Relaxed structures from a DFT study of Ni on Sn's site in Zn2SnO4 (P4122)

They can include metastable forms and reference structures, such as a clean host or a free molecule. Learned potentials proposed many of the starting structures, and made any amorphous part.

A periodic cell (NiO160Sn39Zn80, charge +2), relaxed in r2SCAN with forces of up to 0.13 eV/Å left:
280
Lattice="6.133 12.266 -8.6148 6.133 12.266 8.6148 12.266 -6.133 -8.6148" pbc="T T T"
O 18.363 7.71 -15.198
Zn 17.025 6.143 -15.088
O 16.83 3.217 -13.015
O 16.841 6.084 -12.997
O 16.815 9.34 -12.999
Sn 15.334 4.71 -12.929
O 13.834 6.082 -12.869
O 19.976 9.326 -12.857
Zn 18.391 10.897 -12.918
O 13.839 9.351 -12.83
Zn 16.839 7.686 -11.842
O 15.196 4.561 -10.86
Zn 13.643 0.014 -10.772
Sn 13.702 3.071 -10.774
O 12.326 4.571 -10.829
Zn 13.643 6.134 -10.769
Sn 13.71 9.197 -10.761
Sn 19.826 9.191 -10.777
O 12.322 10.71 -10.803
O 15.182 10.701 -10.842
O 18.456 10.696 -10.83
Zn 19.77 12.265 -10.767
O 12.327 1.568 -10.718
O 15.197 1.58 -10.685
O 12.318 7.713 -10.709
O 15.195 7.713 -10.681
O 18.454 7.694 -10.719
O 18.457 13.835 -10.713
O 21.326 13.838 -10.689
Zn 10.679 10.483 -9.852
Zn 10.705 4.571 -9.704
Zn 16.837 4.582 -9.696
Zn 16.844 10.701 -9.693
O 13.835 0.057 -8.671
O 13.847 2.929 -8.7
O 13.839 6.192 -8.669
O 7.723 9.054 -8.703
O 13.845 9.068 -8.692
O 19.962 12.322 -8.669
O 19.978 15.188 -8.697
Zn 12.21 -4.56 -8.629
O 10.7 0.07 -8.56
Zn 12.266 1.387 -8.616
Sn 15.337 1.439 -8.613
O 10.706 6.187 -8.56
O 16.835 6.193 -8.558
Sn 9.198 7.54 -8.617
Zn 12.279 7.497 -8.611
Zn 18.399 7.51 -8.613
Sn 15.339 7.567 -8.606
O 8.473 12.152 -8.601
O 9.926 12.152 -8.624
O 16.821 12.316 -8.558
O 13.768 12.368 -8.65
Zn 18.399 13.639 -8.615
Sn 15.337 13.697 -8.612
Sn 21.464 13.695 -8.62
Zn 12.328 13.832 -8.587
O 10.685 2.933 -8.536
O 10.674 9.054 -8.526
O 16.823 9.062 -8.526
O 16.817 15.191 -8.535
Zn 13.824 -1.524 -7.515
Zn 7.683 4.564 -7.541
Zn 13.832 4.574 -7.534
Zn 13.813 10.723 -7.538
Zn 19.951 10.701 -7.545
Zn 19.951 16.832 -7.544
Zn 7.72 10.483 -7.375
O 9.308 13.856 -6.708
O 12.129 13.802 -6.585
O 9.348 -4.551 -6.548
Zn 10.886 0.01 -6.461
O 9.34 1.582 -6.548
O 12.209 1.569 -6.516
O 15.478 1.584 -6.541
Sn 10.836 3.07 -6.466
Zn 10.896 6.13 -6.457
Zn 17.029 6.135 -6.458
O 6.081 7.715 -6.519
O 9.334 7.723 -6.545
O 12.215 7.708 -6.516
O 15.479 7.708 -6.537
O 18.342 7.701 -6.51
Sn 4.688 9.2 -6.466
Sn 16.967 9.197 -6.453
O 12.138 10.767 -6.471
Zn 17.024 12.262 -6.456
O 15.451 13.847 -6.549
O 18.331 13.827 -6.515
O 21.604 13.84 -6.545
Sn 10.774 15.345 -6.482
Sn 16.961 15.332 -6.464
Zn 17.028 18.401 -6.464
Sn 10.818 -3.052 -6.442
O 9.328 -1.571 -6.369
O 12.204 -1.569 -6.41
O 6.07 4.566 -6.4
O 9.336 4.559 -6.381
O 12.212 4.57 -6.405
O 15.482 4.562 -6.367
Sn 10.842 9.195 -6.449
O 6.078 10.71 -6.424
O 15.464 10.685 -6.378
O 18.344 10.695 -6.393
Zn 10.773 12.295 -6.405
O 12.182 16.803 -6.446
O 15.472 16.826 -6.38
O 18.339 16.83 -6.409
O 21.614 16.834 -6.389
O 9.348 10.673 -6.326
Zn 7.698 1.552 -5.396
Zn 13.825 1.566 -5.385
Zn 7.688 7.676 -5.371
Zn 13.838 7.685 -5.383
Zn 7.693 13.823 -5.414
Zn 13.798 13.821 -5.41
Zn 19.952 13.817 -5.386
Zn 19.959 19.962 -5.382
O 10.695 -0.054 -4.361
O 4.55 3.194 -4.37
O 10.685 3.211 -4.393
O 16.842 3.216 -4.376
O 4.568 6.075 -4.362
O 10.702 6.077 -4.365
O 10.712 9.344 -4.378
O 16.831 9.338 -4.373
O 10.678 12.225 -4.358
O 16.837 12.199 -4.353
O 10.66 15.44 -4.425
O 16.814 15.472 -4.395
O 10.702 18.324 -4.365
O 16.829 18.336 -4.366
Zn 6.129 -1.366 -4.315
Sn 9.192 -1.416 -4.299
O 13.827 -0.059 -4.257
Sn 9.2 4.704 -4.313
Sn 15.345 4.706 -4.296
Zn 6.131 4.756 -4.307
Zn 12.273 4.756 -4.306
O 16.855 6.08 -4.335
Sn 9.204 10.82 -4.26
Sn 15.326 10.838 -4.313
Zn 6.13 10.896 -4.296
Zn 12.261 10.902 -4.314
Zn 18.397 10.876 -4.295
O 7.71 12.211 -4.278
O 13.816 12.21 -4.278
Sn 9.189 16.965 -4.303
Zn 12.262 17.006 -4.32
Sn 15.326 16.963 -4.314
Zn 18.4 17.023 -4.311
O 13.82 18.335 -4.265
O 7.686 -0.047 -4.23
O 7.706 3.198 -4.223
O 13.856 3.211 -4.22
O 7.695 6.068 -4.246
O 13.843 6.077 -4.247
O 7.712 9.339 -4.22
O 13.833 9.348 -4.236
O 19.959 12.194 -4.248
O 13.822 15.466 -4.245
O 19.985 15.473 -4.232
Zn 4.578 1.563 -3.188
Zn 10.716 1.567 -3.238
Zn 4.577 7.7 -3.238
Zn 10.716 7.683 -3.221
Zn 16.875 7.691 -3.208
Zn 10.698 13.832 -3.203
Zn 16.843 13.83 -3.237
Zn 16.846 19.947 -3.246
Zn 10.7 19.952 -3.24
Sn 7.579 3.073 -2.166
Sn 13.705 3.068 -2.153
O 2.939 4.57 -2.231
O 6.191 4.557 -2.198
O 9.064 4.557 -2.241
O 12.333 4.57 -2.207
O 15.21 4.557 -2.226
Zn 7.513 6.135 -2.151
Zn 13.655 6.133 -2.155
Sn 13.702 9.203 -2.16
O 6.193 10.703 -2.21
O 9.057 10.688 -2.213
O 12.325 10.703 -2.214
O 15.187 10.7 -2.245
O 18.48 10.672 -2.167
Zn 13.64 12.269 -2.156
Sn 13.691 15.326 -2.164
O 9.056 16.812 -2.242
O 12.311 16.824 -2.223
O 15.182 16.821 -2.245
Zn 13.628 18.388 -2.164
Sn 13.691 21.46 -2.166
Zn 7.51 0.008 -2.135
O 9.053 1.576 -2.066
O 6.188 7.694 -2.099
O 9.061 7.715 -2.073
O 12.339 7.696 -2.099
O 15.22 7.727 -2.067
Sn 7.555 9.195 -2.146
Sn 19.888 9.214 -2.128
Zn 7.505 12.268 -2.148
O 9.052 13.838 -2.069
O 12.32 13.829 -2.103
O 15.19 13.845 -2.08
O 12.319 19.971 -2.102
O 15.196 19.986 -2.073
O 6.169 1.569 -2.018
O 18.537 7.67 -2.022
O 2.959 1.594 -1.9
Zn 4.572 4.6 -1.096
Zn 10.713 4.579 -1.081
Zn 16.858 4.595 -1.071
Zn 10.723 10.71 -1.063
Zn 16.823 10.741 -1.089
Zn 10.702 16.837 -1.077
O 7.723 2.962 -0.084
O 7.7 6.203 -0.056
O 13.853 6.188 -0.056
O 7.71 9.057 -0.082
O 13.85 9.062 -0.086
O 7.697 12.328 -0.052
O 13.832 12.329 -0.057
O 7.707 15.191 -0.089
O 13.837 15.195 -0.091
O 13.821 18.452 -0.062
Ni 3.067 1.638 0.003
O 1.66 2.872 -0.032
O 4.473 2.87 0.039
O 16.903 6.242 0.041
Zn 6.131 7.513 0.002
Zn 12.274 7.501 -0.004
Sn 9.206 7.57 -0.003
Sn 15.334 7.57 -0.004
Zn 12.266 13.646 0
Sn 9.199 13.698 0.001
Sn 15.329 13.705 -0.006
Zn 12.256 19.769 -0.003
O 4.565 6.184 0.06
O 10.704 6.194 0.052
O 4.56 9.064 0.086
O 10.699 9.058 0.081
O 16.811 9.101 0.091
O 10.702 12.33 0.054
O 10.685 15.195 0.089
O 10.698 18.456 0.055
O 10.691 21.333 0.08
Zn 7.704 4.611 1.087
Zn 7.682 10.706 1.062
Zn 13.819 10.713 1.069
O 6.075 7.698 2.101
O 9.348 7.716 2.068
O 12.219 7.698 2.095
Sn 10.849 9.198 2.145
O 9.344 13.838 2.071
O 12.209 13.833 2.104
O 3.191 4.569 2.232
Zn 4.758 6.146 2.159
Sn 4.71 9.207 2.16
O 6.084 10.706 2.218
O 9.345 10.689 2.216
O 12.208 10.708 2.212
Zn 10.895 12.274 2.152
Sn 10.832 15.327 2.162
O 9.334 16.811 2.242
Zn 10.893 18.4 2.152
Zn 7.698 7.686 3.216
Zn 7.698 13.83 3.208
O 10.69 9.342 4.22
Sn 9.196 10.823 4.262
Zn 6.137 10.9 4.321
O 10.687 12.217 4.284
Sn 9.203 16.965 4.302
O 7.692 9.343 4.379
O 7.72 12.226 4.364
O 7.734 15.44 4.428
O 9.053 10.672 6.328
Zn 7.633 12.299 6.41
O 6.266 10.768 6.476

A periodic cell (NiO160Sn39Zn80, charge -1, atomic moments summing to 1 μB), relaxed in r2SCAN:
280
Lattice="6.133 12.266 -8.6148 6.133 12.266 8.6148 12.266 -6.133 -8.6148" pbc="T T T"
Zn 17.032 6.139 -15.075
O 18.334 7.7 -15.103
O 16.828 3.207 -13.013
O 16.831 6.07 -12.971
O 16.815 9.34 -13.001
Sn 15.333 4.696 -12.925
O 13.831 6.071 -12.872
Zn 18.402 10.887 -12.925
O 13.834 9.338 -12.834
O 19.966 9.343 -12.832
Zn 16.84 7.693 -11.848
O 15.191 4.552 -10.853
O 15.182 10.689 -10.851
Zn 13.645 -0.022 -10.761
Sn 13.7 3.057 -10.77
O 12.326 4.561 -10.823
Zn 13.642 6.132 -10.77
Sn 13.681 9.206 -10.762
Sn 19.827 9.198 -10.77
O 12.303 10.703 -10.805
O 18.452 10.702 -10.816
Zn 19.774 12.266 -10.767
O 12.328 1.556 -10.715
O 15.198 1.577 -10.686
O 12.32 7.694 -10.715
O 15.186 7.716 -10.686
O 18.451 7.698 -10.709
O 18.458 13.836 -10.715
O 21.329 13.845 -10.685
Zn 10.702 4.583 -9.698
Zn 16.837 4.572 -9.692
Zn 16.831 10.715 -9.695
Zn 10.668 10.788 -9.657
O 13.836 0.043 -8.659
O 13.846 2.918 -8.699
O 13.828 6.194 -8.669
O 7.716 9.084 -8.696
O 13.84 9.063 -8.693
O 13.792 12.332 -8.672
O 19.96 12.332 -8.665
O 19.974 15.195 -8.699
Zn 12.369 -4.75 -8.575
O 10.703 0.058 -8.565
Zn 12.276 1.363 -8.612
Sn 15.337 1.416 -8.616
O 10.696 6.201 -8.565
O 16.828 6.192 -8.561
Zn 12.26 7.519 -8.614
Zn 18.397 7.51 -8.611
Sn 9.198 7.585 -8.617
Sn 15.33 7.569 -8.616
O 16.812 12.33 -8.56
O 7.832 12.411 -8.649
O 10.565 12.404 -8.568
Zn 12.162 13.633 -8.649
Zn 18.384 13.645 -8.62
Sn 15.298 13.698 -8.606
Sn 21.465 13.703 -8.614
O 10.69 2.931 -8.535
O 10.685 9.08 -8.53
O 16.817 9.064 -8.531
O 16.805 15.191 -8.534
Zn 13.842 -1.621 -7.556
Zn 7.731 10.793 -7.559
Zn 7.687 4.576 -7.547
Zn 13.823 4.569 -7.546
Zn 13.801 10.722 -7.533
Zn 19.952 10.706 -7.54
Zn 19.958 16.842 -7.542
O 9.34 -4.554 -6.548
Sn 10.838 -3.065 -6.458
Zn 10.893 -0.005 -6.464
O 9.34 1.577 -6.549
O 12.207 1.567 -6.514
O 15.474 1.576 -6.545
Sn 10.833 3.066 -6.464
Zn 10.888 6.136 -6.464
Zn 17.027 6.132 -6.459
O 6.077 7.701 -6.518
O 9.345 7.705 -6.544
O 12.206 7.704 -6.514
O 15.471 7.708 -6.546
O 18.341 7.702 -6.513
Sn 4.715 9.211 -6.471
Sn 10.832 9.208 -6.459
Sn 16.964 9.2 -6.459
Zn 10.769 12.293 -6.514
Zn 17.021 12.264 -6.457
O 9.33 13.819 -6.514
O 12.189 13.819 -6.533
O 15.462 13.84 -6.539
O 18.336 13.833 -6.518
O 21.61 13.853 -6.547
Sn 10.766 15.284 -6.496
Sn 16.957 15.329 -6.467
Zn 17.019 18.396 -6.462
O 9.337 -1.579 -6.378
O 12.213 -1.567 -6.413
O 9.337 4.554 -6.38
O 12.207 4.568 -6.411
O 15.471 4.551 -6.378
O 6.091 10.708 -6.422
O 9.326 10.667 -6.356
O 12.175 10.729 -6.422
O 15.463 10.686 -6.378
O 18.337 10.7 -6.407
O 12.17 16.793 -6.431
O 15.463 16.818 -6.382
O 18.337 16.829 -6.411
O 21.609 16.824 -6.38
Zn 7.691 1.552 -5.39
Zn 13.83 1.55 -5.39
Zn 7.697 7.689 -5.391
Zn 13.829 7.69 -5.388
Zn 7.722 13.818 -5.408
Zn 13.782 13.817 -5.406
Zn 19.96 13.815 -5.392
Zn 19.963 19.955 -5.392
O 10.699 -0.062 -4.36
O 4.561 3.208 -4.396
O 10.688 3.205 -4.393
O 16.827 3.209 -4.387
O 4.565 6.075 -4.369
O 10.698 6.07 -4.361
O 16.832 6.077 -4.361
O 10.691 9.334 -4.386
O 16.82 9.332 -4.39
O 16.848 12.195 -4.354
O 10.686 15.474 -4.394
O 16.821 15.471 -4.395
O 10.7 18.336 -4.358
O 16.826 18.335 -4.361
Zn 6.123 -1.372 -4.3
Sn 9.195 -1.436 -4.308
O 7.697 -0.063 -4.257
Sn 9.194 4.697 -4.309
Sn 15.337 4.701 -4.308
Zn 6.125 4.752 -4.302
Zn 12.267 4.756 -4.308
O 7.694 6.071 -4.254
O 13.832 6.072 -4.256
Sn 9.2 10.832 -4.295
Sn 15.336 10.832 -4.306
Zn 6.138 10.89 -4.312
Zn 12.262 10.91 -4.328
Zn 18.411 10.858 -4.286
O 10.696 12.199 -4.343
O 13.839 12.208 -4.253
O 19.964 12.206 -4.256
Sn 9.199 16.959 -4.308
Zn 12.252 16.986 -4.331
Sn 15.323 16.961 -4.312
Zn 18.397 17.021 -4.309
O 13.816 18.326 -4.264
O 13.833 -0.057 -4.247
O 7.712 3.201 -4.228
O 13.848 3.204 -4.225
O 7.711 9.33 -4.219
O 13.842 9.341 -4.228
O 19.976 9.342 -4.218
O 7.695 12.202 -4.239
O 13.843 15.461 -4.227
O 19.978 15.468 -4.227
Zn 4.538 1.552 -3.198
Zn 10.704 1.557 -3.23
Zn 4.577 7.69 -3.237
Zn 10.714 7.692 -3.233
Zn 16.891 7.688 -3.211
Zn 10.706 13.83 -3.246
Zn 16.846 13.822 -3.238
Zn 10.713 19.956 -3.237
Zn 16.837 19.961 -3.235
Zn 7.498 -0.003 -2.152
Sn 7.557 3.059 -2.156
Sn 13.704 3.068 -2.155
O 2.936 4.571 -2.24
O 6.182 4.558 -2.198
O 9.057 4.551 -2.239
O 12.33 4.569 -2.206
O 15.204 4.555 -2.236
Zn 13.657 6.135 -2.153
Sn 7.563 9.192 -2.152
Sn 13.708 9.197 -2.157
O 6.189 10.693 -2.203
O 9.059 10.678 -2.225
O 12.332 10.696 -2.208
O 15.204 10.686 -2.235
O 18.494 10.662 -2.185
Zn 7.505 12.264 -2.153
Zn 13.642 12.265 -2.157
Sn 13.696 15.329 -2.158
O 9.055 16.825 -2.233
O 12.325 16.831 -2.209
O 15.19 16.819 -2.241
Zn 13.636 18.399 -2.161
Sn 13.701 21.475 -2.153
O 2.934 1.555 -2.091
O 6.194 1.558 -2.121
O 9.059 1.575 -2.068
Zn 7.499 6.12 -2.149
O 6.19 7.693 -2.099
O 9.062 7.703 -2.071
O 12.333 7.695 -2.1
O 15.208 7.71 -2.077
O 18.478 7.689 -2.077
Sn 19.899 9.154 -2.117
O 9.058 13.845 -2.068
O 12.322 13.83 -2.101
O 15.197 13.845 -2.075
O 12.326 19.973 -2.099
O 15.188 19.972 -2.074
Zn 4.551 4.516 -1.055
Zn 10.703 4.572 -1.084
Zn 16.866 4.595 -1.078
Zn 10.712 10.709 -1.083
Zn 16.868 10.698 -1.077
Zn 10.704 16.845 -1.084
O 1.661 2.863 -0.056
O 7.694 2.929 -0.091
O 7.703 6.186 -0.05
O 13.858 6.194 -0.055
O 7.711 9.051 -0.082
O 13.857 9.053 -0.086
O 7.697 12.324 -0.054
O 13.835 12.325 -0.057
O 7.707 15.194 -0.084
O 13.847 15.194 -0.088
O 13.834 18.467 -0.055
Ni 3.066 1.474 0.004
O 4.569 6.175 0.047
Zn 6.132 7.497 0.002
Zn 12.283 7.503 0.001
Sn 9.204 7.559 -0.003
Sn 15.368 7.568 -0.011
Zn 12.266 13.642 -0.003
Sn 9.199 13.699 -0.001
Sn 15.337 13.698 -0.006
Zn 12.269 19.786 -0.001
O 4.469 2.86 0.059
O 10.708 6.189 0.051
O 16.875 6.205 0.059
O 4.555 9.054 0.084
O 10.693 9.055 0.079
O 16.837 9.069 0.092
O 10.7 12.324 0.052
O 10.688 15.196 0.082
O 10.701 18.463 0.05
O 10.689 21.333 0.077
Zn 7.666 4.56 1.075
Zn 7.684 10.703 1.071
Zn 13.824 10.702 1.067
Zn 4.748 6.109 2.148
O 6.069 7.686 2.101
O 9.342 7.706 2.068
O 12.208 7.694 2.098
Sn 10.836 9.199 2.148
O 9.338 13.845 2.067
O 12.21 13.833 2.092
O 3.194 4.567 2.242
Sn 4.704 9.195 2.157
O 6.073 10.697 2.21
O 9.337 10.68 2.226
O 12.21 10.697 2.202
Zn 10.89 12.267 2.154
Sn 10.832 15.333 2.155
O 9.337 16.824 2.233
O 12.208 16.834 2.202
Zn 10.89 18.401 2.152
Zn 7.691 7.684 3.226
Zn 7.694 13.829 3.247
O 10.687 9.334 4.215
O 10.701 12.204 4.241
Sn 9.196 10.833 4.296
Zn 6.139 10.91 4.335
Sn 9.197 16.96 4.308
O 7.708 9.331 4.387
O 7.702 12.202 4.35
O 6.227 10.732 6.427
O 9.075 10.669 6.36
Zn 7.634 12.296 6.526

A periodic cell (NiO160Sn39Zn80, charge +1, atomic moments summing to 2.8 μB), relaxed in r2SCAN:
280
Lattice="6.133 12.266 -8.6148 6.133 12.266 8.6148 12.266 -6.133 -8.6148" pbc="T T T"
O 18.337 7.69 -15.152
Zn 17.006 6.121 -15.083
O 16.829 3.208 -13.013
O 16.833 6.074 -12.989
O 16.818 9.332 -13.008
Sn 15.331 4.693 -12.927
O 13.833 6.071 -12.874
O 19.977 9.318 -12.862
Zn 18.396 10.891 -12.924
O 13.838 9.337 -12.837
Zn 16.84 7.686 -11.847
O 15.195 4.556 -10.856
Zn 13.64 -0.001 -10.767
Sn 13.7 3.065 -10.77
O 12.324 4.566 -10.825
Zn 13.645 6.13 -10.77
Sn 13.696 9.194 -10.768
Sn 19.833 9.187 -10.783
O 12.32 10.701 -10.813
O 15.191 10.685 -10.848
O 18.459 10.69 -10.831
Zn 19.774 12.259 -10.77
Sn 13.747 -3.07 -10.694
O 12.324 1.565 -10.715
O 15.198 1.579 -10.686
O 12.323 7.695 -10.713
O 15.195 7.709 -10.685
O 18.458 7.69 -10.719
O 18.455 13.828 -10.712
O 21.325 13.835 -10.684
Zn 10.701 4.58 -9.7
Zn 16.842 4.577 -9.698
Zn 10.713 10.747 -9.674
Zn 16.846 10.701 -9.693
O 13.832 0.065 -8.669
O 13.846 2.928 -8.698
O 13.836 6.19 -8.669
O 7.714 9.083 -8.691
O 13.845 9.059 -8.698
O 13.798 12.335 -8.667
O 19.959 12.319 -8.668
O 19.97 15.186 -8.698
Zn 12.324 -4.695 -8.581
O 10.699 0.058 -8.562
Zn 12.267 1.38 -8.614
Sn 15.337 1.435 -8.615
O 10.697 6.198 -8.563
O 16.838 6.189 -8.559
Zn 12.27 7.503 -8.617
Zn 18.403 7.507 -8.613
Sn 9.198 7.573 -8.616
Sn 15.338 7.563 -8.615
O 16.825 12.317 -8.556
O 7.792 12.422 -8.637
O 10.66 12.383 -8.575
Zn 18.393 13.64 -8.615
Zn 12.212 13.692 -8.646
Sn 15.319 13.686 -8.607
Sn 21.462 13.695 -8.613
O 10.685 2.931 -8.534
O 10.689 9.078 -8.537
O 16.828 9.057 -8.527
O 16.8 15.189 -8.532
Zn 13.812 -1.566 -7.551
Zn 7.699 10.757 -7.556
Zn 7.681 4.571 -7.543
Zn 13.827 4.572 -7.538
Zn 13.816 10.708 -7.543
Zn 19.952 10.697 -7.542
Zn 19.95 16.833 -7.544
O 9.307 13.809 -6.699
O 9.342 -4.555 -6.553
O 12.168 13.814 -6.555
Sn 10.821 -3.061 -6.46
Zn 10.888 0.004 -6.46
O 9.338 1.576 -6.547
O 12.205 1.568 -6.515
O 15.479 1.579 -6.543
Sn 10.831 3.069 -6.464
Zn 10.889 6.132 -6.464
Zn 17.025 6.132 -6.455
O 6.074 7.691 -6.516
O 9.343 7.722 -6.547
O 12.212 7.698 -6.518
O 15.477 7.704 -6.544
O 18.348 7.695 -6.506
Sn 4.705 9.195 -6.465
Sn 10.846 9.198 -6.466
Sn 16.968 9.193 -6.455
Zn 10.806 12.271 -6.503
Zn 17.026 12.258 -6.452
O 15.457 13.839 -6.542
O 18.333 13.828 -6.516
O 21.605 13.839 -6.544
Sn 10.777 15.321 -6.524
Sn 16.958 15.329 -6.461
Zn 17.02 18.398 -6.461
O 9.328 -1.579 -6.379
O 12.197 -1.568 -6.404
O 9.333 4.556 -6.379
O 12.207 4.568 -6.408
O 15.478 4.557 -6.371
O 6.085 10.703 -6.424
O 9.35 10.708 -6.399
O 12.185 10.726 -6.427
O 15.471 10.682 -6.378
O 18.347 10.688 -6.391
O 12.18 16.804 -6.435
O 15.461 16.818 -6.383
O 18.334 16.829 -6.411
O 21.608 16.819 -6.386
Zn 7.694 1.551 -5.392
Zn 13.829 1.554 -5.391
Zn 7.694 7.683 -5.392
Zn 13.833 7.684 -5.389
Zn 7.718 13.82 -5.449
Zn 13.79 13.817 -5.407
Zn 19.956 13.811 -5.386
Zn 19.959 19.953 -5.39
O 10.692 -0.063 -4.359
O 4.55 3.187 -4.367
O 10.687 3.205 -4.391
O 16.831 3.206 -4.379
O 4.565 6.066 -4.358
O 10.7 6.075 -4.363
O 10.689 9.348 -4.399
O 16.826 9.33 -4.381
O 10.692 12.225 -4.412
O 16.841 12.195 -4.354
O 10.658 15.437 -4.444
O 16.814 15.471 -4.393
O 10.702 18.322 -4.365
O 16.824 18.337 -4.363
Zn 6.125 -1.369 -4.3
Sn 9.193 -1.438 -4.306
O 13.83 -0.063 -4.256
Sn 9.2 4.699 -4.308
Sn 15.337 4.699 -4.3
Zn 6.13 4.754 -4.303
Zn 12.268 4.755 -4.308
O 7.699 6.071 -4.251
O 13.835 6.072 -4.25
O 16.841 6.076 -4.346
Sn 9.197 10.832 -4.314
Sn 15.333 10.831 -4.31
Zn 6.135 10.895 -4.316
Zn 12.266 10.899 -4.325
Zn 18.403 10.857 -4.285
O 7.708 12.218 -4.283
O 13.828 12.208 -4.263
Sn 9.192 16.957 -4.321
Zn 12.256 16.986 -4.33
Sn 15.322 16.962 -4.313
Zn 18.395 17.022 -4.309
O 13.816 18.33 -4.26
O 7.695 -0.058 -4.244
O 7.708 3.198 -4.222
O 13.848 3.203 -4.223
O 7.715 9.34 -4.235
O 13.84 9.34 -4.232
O 19.96 12.192 -4.249
O 13.829 15.462 -4.235
O 19.977 15.465 -4.227
Zn 4.537 1.554 -3.17
Zn 10.71 1.559 -3.234
Zn 4.577 7.692 -3.237
Zn 10.715 7.696 -3.238
Zn 16.88 7.688 -3.207
Zn 10.708 13.828 -3.243
Zn 16.843 13.823 -3.237
Zn 10.704 19.944 -3.233
Zn 16.84 19.953 -3.23
O 9.06 16.808 -2.25
Sn 7.573 3.065 -2.159
Sn 13.701 3.06 -2.155
O 2.94 4.568 -2.223
O 6.194 4.557 -2.199
O 9.06 4.552 -2.234
O 12.328 4.564 -2.206
O 15.198 4.553 -2.23
Zn 7.507 6.132 -2.153
Zn 13.644 6.13 -2.154
Sn 7.569 9.198 -2.16
Sn 13.701 9.198 -2.16
O 6.197 10.702 -2.219
O 9.063 10.696 -2.248
O 12.321 10.7 -2.222
O 15.192 10.689 -2.239
O 18.475 10.678 -2.191
Zn 7.513 12.266 -2.161
Zn 13.641 12.265 -2.157
Sn 13.694 15.326 -2.161
O 12.312 16.82 -2.221
O 15.183 16.82 -2.242
Zn 13.63 18.39 -2.158
Zn 7.525 -0.011 -2.147
O 6.187 1.553 -2.077
O 9.056 1.576 -2.063
O 6.194 7.699 -2.103
O 9.066 7.714 -2.073
O 12.329 7.699 -2.099
O 15.207 7.713 -2.074
O 18.496 7.675 -2.052
O 9.064 13.834 -2.076
O 12.316 13.826 -2.107
O 15.19 13.841 -2.075
O 12.319 19.962 -2.094
O 15.187 19.983 -2.07
Sn 13.689 21.462 -2.148
O 2.957 1.553 -1.906
Zn 4.574 4.557 -1.063
Zn 10.71 4.576 -1.079
Zn 16.849 4.583 -1.074
Zn 10.708 10.713 -1.082
Zn 16.844 10.716 -1.086
Zn 10.701 16.836 -1.081
O 7.672 2.908 -0.078
O 7.702 6.193 -0.054
O 13.844 6.19 -0.055
O 7.712 9.062 -0.088
O 13.856 9.057 -0.088
O 7.701 12.322 -0.058
O 13.829 12.324 -0.057
O 7.709 15.188 -0.093
O 13.836 15.191 -0.089
O 13.83 18.463 -0.055
Ni 3.065 1.491 0.005
O 1.587 2.924 -0.04
O 4.498 2.886 0.04
Zn 6.134 7.513 -0.001
Zn 12.274 7.51 0.003
Sn 9.204 7.57 -0.003
Sn 15.349 7.559 -0.01
Zn 12.262 13.644 0.001
Sn 9.2 13.698 0
Sn 15.331 13.7 -0.004
Zn 12.262 19.771 0.003
O 4.573 6.19 0.055
O 10.705 6.195 0.053
O 16.874 6.209 0.052
O 4.564 9.063 0.087
O 10.692 9.066 0.085
O 16.847 9.054 0.077
O 10.699 12.323 0.056
O 10.685 15.192 0.092
O 10.695 18.451 0.056
O 10.688 21.325 0.081
Zn 7.678 4.574 1.073
Zn 7.686 10.706 1.073
Zn 13.812 10.705 1.071
O 6.077 7.698 2.102
O 9.338 7.713 2.07
O 12.206 7.701 2.099
O 9.334 13.834 2.076
O 12.204 13.825 2.104
O 3.188 4.563 2.224
Zn 4.757 6.132 2.154
Sn 4.706 9.202 2.161
Sn 10.83 9.2 2.156
O 6.084 10.704 2.227
O 9.333 10.694 2.246
O 12.201 10.703 2.216
Zn 10.882 12.266 2.161
Sn 10.829 15.323 2.168
O 12.202 16.825 2.216
Zn 10.879 18.39 2.157
O 9.329 16.805 2.251
Zn 7.692 7.688 3.231
Zn 7.694 13.827 3.246
O 10.686 9.341 4.231
Sn 9.199 10.829 4.314
Zn 6.136 10.9 4.334
O 10.688 12.217 4.282
Sn 9.199 16.956 4.321
O 7.71 9.343 4.401
O 7.71 12.224 4.414
O 7.736 15.435 4.451
O 6.222 10.729 6.439
O 9.057 10.701 6.399
Zn 7.604 12.271 6.509
